formula & system & functional & remark & transition level above valence band of 4H-SiC (+1/0) [eV] \\
\hline
H interstitial defect in the vicinity of the nitrided SiO2/4H-SiC{0001} polar-face interface & 4.9 Å into the 4H-SiC from interface 1, the Si face, (0001), of 4H-SiC against nitrided SiO2, bonded to 1 C + 1 Si at charge +1, bonded to 4 Si at charge -1 & r2SCAN & one site in one model; a metastable level in HSE06; the same calculation in HSE06 missed its lab check & 1.93 \\